Calculated properties

compound & symmetry & system & method & remark & result \\
\hline
zincblende GaAs & #216 & $\mathrm{Nb_{Ga}}$ defect, neutral, 2 unpaired electrons, 1e20 defects/cm³ & r2SCAN + T-matrix and Boltzmann transport & this method missed its lab check; leaves out scattering by the defect's spin or reorientation & mean phonon-defect scattering rate from the mass change alone (0.5 THz) 0.0012 ns⁻¹; mean phonon-defect scattering rate from the mass change alone (1 THz) 0.026 ns⁻¹; mean phonon-defect scattering rate from the mass change alone (1.5 THz) 0.24 ns⁻¹; mean phonon-defect scattering rate from the mass change alone (2 THz) 2.3 ns⁻¹; mean phonon-defect scattering rate from the mass change alone (3 THz) 3.4 ns⁻¹; mean phonon-defect scattering rate from the mass change alone (4 THz) 0.63 ns⁻¹ \\
diamond-cubic Ge & Fd-3m & Ga on Ge's site, charge -1, no free-carrier scattering, 1e20 defects/cm³ & PBEsol (partly with r2SCAN force constants) + T-matrix and Boltzmann transport & the same calculation in r2SCAN missed its lab check on dopants that give free carriers; the host's gap nearly or wholly closes in this functional & mean phonon-defect scattering rate from the mass change alone (0.5 THz) 2.3e-05 ns⁻¹; mean phonon-defect scattering rate from the mass change alone (1 THz) 0.00043 ns⁻¹; mean phonon-defect scattering rate from the mass change alone (1.5 THz) 0.0039 ns⁻¹; mean phonon-defect scattering rate from the mass change alone (2 THz) 0.032 ns⁻¹; mean phonon-defect scattering rate from the mass change alone (3 THz) 0.059 ns⁻¹; mean phonon-defect scattering rate from the mass change alone (4 THz) 0.014 ns⁻¹ \\
wurtzite GaN & #186 & $\mathrm{As_{Ga}}$ defect, charge +2, no free-carrier scattering, 1e20 defects/cm³ & r2SCAN + T-matrix and Boltzmann transport & this method missed its lab check on dopants that give free carriers & mean phonon-defect scattering rate from the mass change alone (1 THz) 0.00026 ns⁻¹; mean phonon-defect scattering rate from the mass change alone (1.5 THz) 0.0014 ns⁻¹; mean phonon-defect scattering rate from the mass change alone (2 THz) 0.0046 ns⁻¹; mean phonon-defect scattering rate from the mass change alone (3 THz) 0.031 ns⁻¹; mean phonon-defect scattering rate from the mass change alone (4 THz) 0.19 ns⁻¹; mean phonon-defect scattering rate from the mass change alone (6 THz) 0.73 ns⁻¹ \\
wurtzite BeO & #186 & $\mathrm{P_{Be}}$ defect, charge +3, no free-carrier scattering, 1e20 defects/cm³ & PBEsol (partly with r2SCAN force constants) + T-matrix and Boltzmann transport & the same calculation in r2SCAN missed its lab check on dopants that give free carriers; from a small supercell, whose images affect the defect strongly; the force constants are rough & mean phonon-defect scattering rate from the mass change alone (3 THz) 0.38 ns⁻¹; mean phonon-defect scattering rate from the mass change alone (4 THz) 1.4 ns⁻¹; mean phonon-defect scattering rate from the mass change alone (6 THz) 14 ns⁻¹; mean phonon-defect scattering rate from the mass change alone (8 THz) 94 ns⁻¹; mean phonon-defect scattering rate from the mass change alone (12 THz) 52 ns⁻¹; mean phonon-defect scattering rate from the mass change alone (16 THz) 79 ns⁻¹ \\
monoclinic Ga$_2$O$_3$ & - & $\mathrm{C_{O}}$ defect, threefold (two tetrahedral Ga neighbors) O site, neutral, C relaxed off the site, 1e20 defects/cm³ & HSE06 (partly with r2SCAN force constants) + T-matrix and Boltzmann transport & the same calculation in r2SCAN missed its lab check & mean phonon-defect scattering rate from the mass change alone (1.5 THz) 0.0011 ns⁻¹; mean phonon-defect scattering rate from the mass change alone (2 THz) 0.0041 ns⁻¹; mean phonon-defect scattering rate from the mass change alone (3 THz) 0.016 ns⁻¹; mean phonon-defect scattering rate from the mass change alone (4 THz) 0.060 ns⁻¹; mean phonon-defect scattering rate from the mass change alone (6 THz) 0.91 ns⁻¹ \\
cubic In$_2$O$_3$ & - & $\mathrm{Au_{In}}$ defect, S6-symmetric In site, charge +2, no free-carrier scattering, 1e20 defects/cm³ & r2SCAN + T-matrix and Boltzmann transport & this method missed its lab check on dopants that give free carriers & mean phonon-defect scattering rate from the mass change alone (0.5 THz) 0.0083 ns⁻¹; mean phonon-defect scattering rate from the mass change alone (1 THz) 0.15 ns⁻¹; mean phonon-defect scattering rate from the mass change alone (1.5 THz) 1.0 ns⁻¹; mean phonon-defect scattering rate from the mass change alone (2 THz) 5.7 ns⁻¹; mean phonon-defect scattering rate from the mass change alone (3 THz) 35 ns⁻¹; mean phonon-defect scattering rate from the mass change alone (4 THz) 28 ns⁻¹ \\
alpha-Al$_2$O$_3$ & - & $\mathrm{F_{O}}$ defect, charge -1, F relaxed off the site, like an interstitial beside a vacancy, no free-carrier scattering, 1e20 defects/cm³ & PBEsol (partly with r2SCAN force constants) + T-matrix and Boltzmann transport & the same calculation in r2SCAN missed its lab check on dopants that give free carriers & mean phonon-defect scattering rate from the mass change alone (2 THz) 0.00096 ns⁻¹; mean phonon-defect scattering rate from the mass change alone (3 THz) 0.0050 ns⁻¹; mean phonon-defect scattering rate from the mass change alone (4 THz) 0.016 ns⁻¹; mean phonon-defect scattering rate from the mass change alone (6 THz) 0.099 ns⁻¹; mean phonon-defect scattering rate from the mass change alone (8 THz) 0.25 ns⁻¹; mean phonon-defect scattering rate from the mass change alone (12 THz) 4.7 ns⁻¹ \\
zincblende GeSi & - & $\mathrm{Mn_{Si}}$ defect, ordered model, neutral, 3 unpaired electrons, 1e20 defects/cm³ & HSE06 (partly with r2SCAN force constants) + T-matrix and Boltzmann transport & the same calculation in r2SCAN missed its lab check; leaves out scattering by the defect's spin or reorientation; rough, as its electronic state depends on the k-points; the real, disordered material conducts heat much less well & mean phonon-defect scattering rate from the mass change alone (0.5 THz) 0.0013 ns⁻¹; mean phonon-defect scattering rate from the mass change alone (1 THz) 0.023 ns⁻¹; mean phonon-defect scattering rate from the mass change alone (1.5 THz) 0.14 ns⁻¹; mean phonon-defect scattering rate from the mass change alone (2 THz) 0.67 ns⁻¹; mean phonon-defect scattering rate from the mass change alone (3 THz) 8.2 ns⁻¹; mean phonon-defect scattering rate from the mass change alone (4 THz) 5.2 ns⁻¹ \\
3C-SiC & - & $\mathrm{Pd_{C}}$ defect, charge +2, no free-carrier scattering, 1e20 defects/cm³ & r2SCAN + T-matrix and Boltzmann transport & this method missed its lab check on dopants that give free carriers & mean phonon-defect scattering rate from the mass change alone (2 THz) 0.94 ns⁻¹; mean phonon-defect scattering rate from the mass change alone (3 THz) 7.2 ns⁻¹; mean phonon-defect scattering rate from the mass change alone (4 THz) 48 ns⁻¹; mean phonon-defect scattering rate from the mass change alone (6 THz) 350 ns⁻¹; mean phonon-defect scattering rate from the mass change alone (8 THz) 89 ns⁻¹; mean phonon-defect scattering rate from the mass change alone (12 THz) 71 ns⁻¹ \\
zincblende AlAs & - & $\mathrm{Ge_{Al}}$ defect, charge +1, no free-carrier scattering, 1e20 defects/cm³ & PBEsol (partly with r2SCAN force constants) + T-matrix and Boltzmann transport & the same calculation in r2SCAN missed its lab check on dopants that give free carriers & mean phonon-defect scattering rate from the mass change alone (0.5 THz) 0.0076 ns⁻¹; mean phonon-defect scattering rate from the mass change alone (1 THz) 0.16 ns⁻¹; mean phonon-defect scattering rate from the mass change alone (1.5 THz) 1.4 ns⁻¹; mean phonon-defect scattering rate from the mass change alone (2 THz) 13 ns⁻¹; mean phonon-defect scattering rate from the mass change alone (3 THz) 16 ns⁻¹; mean phonon-defect scattering rate from the mass change alone (4 THz) 13 ns⁻¹ \\
wurtzite AlN & P63mc & As on N's site, charge +2, 2 unpaired electrons, no free-carrier scattering, 1e20 defects/cm³ & HSE06 (partly with r2SCAN force constants) + T-matrix and Boltzmann transport & the same calculation in r2SCAN missed its lab check on dopants that give free carriers; leaves out scattering by the defect's spin or reorientation; rough, as its electronic state depends on the k-points & mean phonon-defect scattering rate from the mass change alone (2 THz) 0.71 ns⁻¹; mean phonon-defect scattering rate from the mass change alone (3 THz) 4.8 ns⁻¹; mean phonon-defect scattering rate from the mass change alone (4 THz) 24 ns⁻¹; mean phonon-defect scattering rate from the mass change alone (6 THz) 190 ns⁻¹; mean phonon-defect scattering rate from the mass change alone (8 THz) 59 ns⁻¹; mean phonon-defect scattering rate from the mass change alone (12 THz) 85 ns⁻¹ \\
zinc-blende InP & F-43m & Hf on In's site, charge +1, no free-carrier scattering, 1e20 defects/cm³ & HSE06 (partly with r2SCAN force constants) + T-matrix and Boltzmann transport & the same calculation in r2SCAN missed its lab check on dopants that give free carriers & mean phonon-defect scattering rate from the mass change alone (0.5 THz) 0.015 ns⁻¹; mean phonon-defect scattering rate from the mass change alone (1 THz) 0.42 ns⁻¹; mean phonon-defect scattering rate from the mass change alone (1.5 THz) 8.0 ns⁻¹; mean phonon-defect scattering rate from the mass change alone (2 THz) 23 ns⁻¹; mean phonon-defect scattering rate from the mass change alone (3 THz) 11 ns⁻¹ \\
rhombohedral ZnInGaO$_4$ & #160 & $\mathrm{Ca_{Zn}}$ defect, ordered model, neutral, 1e20 defects/cm³ & r2SCAN + T-matrix and Boltzmann transport & this method missed its lab check; the real, disordered material conducts heat much less well & mean phonon-defect scattering rate from the mass change alone (0.5 THz) 0.00076 ns⁻¹; mean phonon-defect scattering rate from the mass change alone (1 THz) 0.013 ns⁻¹; mean phonon-defect scattering rate from the mass change alone (1.5 THz) 0.068 ns⁻¹; mean phonon-defect scattering rate from the mass change alone (2 THz) 0.27 ns⁻¹; mean phonon-defect scattering rate from the mass change alone (3 THz) 3.5 ns⁻¹; mean phonon-defect scattering rate from the mass change alone (4 THz) 10 ns⁻¹ \\
cubic MgO & #225 & $\mathrm{Ag_{Mg}}$ defect, charge -1, no free-carrier scattering, 1e20 defects/cm³ & r2SCAN + T-matrix and Boltzmann transport & this method missed its lab check on dopants that give free carriers & mean phonon-defect scattering rate from the mass change alone (2 THz) 1.6 ns⁻¹; mean phonon-defect scattering rate from the mass change alone (3 THz) 18 ns⁻¹; mean phonon-defect scattering rate from the mass change alone (4 THz) 240 ns⁻¹; mean phonon-defect scattering rate from the mass change alone (6 THz) 81 ns⁻¹; mean phonon-defect scattering rate from the mass change alone (8 THz) 30 ns⁻¹; mean phonon-defect scattering rate from the mass change alone (12 THz) 21 ns⁻¹ \\
zincblende BP & #216 & $\mathrm{As_{B}}$ defect, charge +1, 1 unpaired electron, no free-carrier scattering, 1e20 defects/cm³ & HSE06 (partly with r2SCAN force constants) + T-matrix and Boltzmann transport & the same calculation in r2SCAN missed its lab check on dopants that give free carriers; leaves out scattering by the defect's spin or reorientation; from a small supercell, whose images affect the defect strongly & mean phonon-defect scattering rate from the mass change alone (1.5 THz) 0.16 ns⁻¹; mean phonon-defect scattering rate from the mass change alone (2 THz) 0.57 ns⁻¹; mean phonon-defect scattering rate from the mass change alone (3 THz) 4.2 ns⁻¹; mean phonon-defect scattering rate from the mass change alone (4 THz) 26 ns⁻¹; mean phonon-defect scattering rate from the mass change alone (6 THz) 250 ns⁻¹; mean phonon-defect scattering rate from the mass change alone (8 THz) 84 ns⁻¹ \\
C & Fd-3m & La on C's site, charge +1, no free-carrier scattering, 1e20 defects/cm³ & HSE06 (partly with r2SCAN force constants) + T-matrix and Boltzmann transport & the same calculation in r2SCAN missed its lab check on dopants that give free carriers; from a small supercell, whose images affect the defect strongly & mean phonon-defect scattering rate from the mass change alone (4 THz) 9.3 ns⁻¹; mean phonon-defect scattering rate from the mass change alone (6 THz) 240 ns⁻¹; mean phonon-defect scattering rate from the mass change alone (8 THz) 710 ns⁻¹; mean phonon-defect scattering rate from the mass change alone (12 THz) 96 ns⁻¹; mean phonon-defect scattering rate from the mass change alone (16 THz) 59 ns⁻¹; mean phonon-defect scattering rate from the mass change alone (24 THz) 75 ns⁻¹ \\
zincblende InAs & #216 & $\mathrm{Fe_{In}}$ defect, neutral, 5 unpaired electrons, 1e20 defects/cm³ & r2SCAN + T-matrix and Boltzmann transport & this method missed its lab check; leaves out scattering by the defect's spin or reorientation; the host's gap nearly or wholly closes in this functional & mean phonon-defect scattering rate from the mass change alone (0.5 THz) 0.016 ns⁻¹; mean phonon-defect scattering rate from the mass change alone (1 THz) 0.39 ns⁻¹; mean phonon-defect scattering rate from the mass change alone (1.5 THz) 5.1 ns⁻¹; mean phonon-defect scattering rate from the mass change alone (2 THz) 20 ns⁻¹ \\
ZnO & - & B at the Zn position, q = +1, defect density 1×10²⁰ cm⁻³, without phonon-carrier scattering & r2SCAN + T-matrix and Boltzmann transport & this method missed its lab check on dopants that give free carriers & mean phonon-defect scattering rate from the mass change alone (1.5 THz) 0.53 ns⁻¹; mean phonon-defect scattering rate from the mass change alone (2 THz) 1.5 ns⁻¹; mean phonon-defect scattering rate from the mass change alone (3 THz) 12 ns⁻¹; mean phonon-defect scattering rate from the mass change alone (4 THz) 31 ns⁻¹ \\
rutile SnO2 & P42/mnm & Si on Sn's site, neutral, 1e20 defects/cm³ & HSE06 (partly with r2SCAN force constants) + T-matrix and Boltzmann transport & the same calculation in r2SCAN missed its lab check & mean phonon-defect scattering rate from the mass change alone (1.5 THz) 0.41 ns⁻¹; mean phonon-defect scattering rate from the mass change alone (2 THz) 1.3 ns⁻¹; mean phonon-defect scattering rate from the mass change alone (3 THz) 7.3 ns⁻¹; mean phonon-defect scattering rate from the mass change alone (4 THz) 26 ns⁻¹; mean phonon-defect scattering rate from the mass change alone (6 THz) 58 ns⁻¹; mean phonon-defect scattering rate from the mass change alone (8 THz) 33 ns⁻¹ \\
zincblende GaP & - & $\mathrm{O_{P}}$ defect, charge -1, no free-carrier scattering, 1e20 defects/cm³ & r2SCAN + T-matrix and Boltzmann transport & this method missed its lab check on dopants that give free carriers & mean phonon-defect scattering rate from the mass change alone (0.5 THz) 0.00041 ns⁻¹; mean phonon-defect scattering rate from the mass change alone (1 THz) 0.0070 ns⁻¹; mean phonon-defect scattering rate from the mass change alone (1.5 THz) 0.039 ns⁻¹; mean phonon-defect scattering rate from the mass change alone (2 THz) 0.15 ns⁻¹; mean phonon-defect scattering rate from the mass change alone (3 THz) 1.4 ns⁻¹ \\
c-BN & - & $\mathrm{Mo_{B}}$ defect, charge +1, 2 unpaired electrons, no free-carrier scattering, 1e20 defects/cm³ & HSE06 (partly with r2SCAN force constants) + T-matrix and Boltzmann transport & the same calculation in r2SCAN missed its lab check on dopants that give free carriers; leaves out scattering by the defect's spin or reorientation; from a small supercell, whose images affect the defect strongly & mean phonon-defect scattering rate from the mass change alone (3 THz) 1.4 ns⁻¹; mean phonon-defect scattering rate from the mass change alone (4 THz) 6.1 ns⁻¹; mean phonon-defect scattering rate from the mass change alone (6 THz) 130 ns⁻¹; mean phonon-defect scattering rate from the mass change alone (8 THz) 580 ns⁻¹; mean phonon-defect scattering rate from the mass change alone (12 THz) 82 ns⁻¹; mean phonon-defect scattering rate from the mass change alone (16 THz) 61 ns⁻¹ \\